Simulation summary

PBE gives BaCu2S3 [Cmcm] an electronic density of states near the Fermi level (within about 0.4 eV) of 0.716 states/eV per atom.
LDA gives Ti6AlSiC4 [P-6m2] (+3% biaxial strain in the (0001) plane) an electronic density of states near the Fermi level (within about 0.4 eV) of 0.317 states/eV per atom.